Calculated properties

According to DFT (r2SCAN), ZrAu2Al2 [I222] has a density of 9.83 g/cm³, an energy above competing phases of 121 meV/atom, a cohesive energy of 4.42 eV/atom and a states at Fermi level of 0.43 per eV per atom.
At the DFT (r2SCAN) level, Mg4SnB2 [C2/m] shows a density of 3.37 g/cm³, an energy above competing phases of 57 meV/atom, a cohesive energy of 3.34 eV/atom and a states at Fermi level of 0.29 per eV per atom.
At the r2SCAN+rVV10 level, Ni4AlPSe4 [P-3m1] shows a density of 5.81 g/cm³, an energy above competing phases of 29 meV/atom and a cohesive energy of 4.32 eV/atom.
At the DFT (r2SCAN) level, MgAlGeN3 [P21] shows a density of 4.07 g/cm³, an energy above competing phases of 3 meV/atom and a cohesive energy of 4.95 eV/atom.
At the DFT (r2SCAN) level, Mg2Al2O5 [P-1] shows a density of 3.60 g/cm³ and a cohesive energy of 5.90 eV/atom.
At the r2SCAN+rVV10 level, Ga5BiP4 [P3m1] shows a density of 5.32 g/cm³, an energy above competing phases of 43 meV/atom, a cohesive energy of 3.56 eV/atom and a states at Fermi level of 0.10 per eV per atom.
At the r2SCAN+rVV10 level, NaMgAlIrO6 [R3] shows a density of 5.75 g/cm³, an energy above competing phases of 54 meV/atom and a cohesive energy of 5.16 eV/atom.
According to DFT (r2SCAN), SrMnRuO5 [C2] has a density of 5.24 g/cm³, an energy above competing phases of 220 meV/atom and a cohesive energy of 5.06 eV/atom.
According to r2SCAN+U, CoIrO3 [Pmn21] has a density of 8.99 g/cm³, an energy above competing phases of 35 meV/atom and a states at Fermi level of 0.33 per eV per atom.
According to DFT (r2SCAN), In2IrO6 [P312] has a density of 7.84 g/cm³ and a cohesive energy of 4.46 eV/atom.
At the r2SCAN+rVV10 level, HfTa2O7 [Pnma] shows a density of 9.46 g/cm³, an energy above competing phases of 49 meV/atom and a cohesive energy of 7.63 eV/atom.
At the r2SCAN+U level, NiPdF4 [Pnc2] shows a density of 5.42 g/cm³ and an energy above competing phases of 28 meV/atom.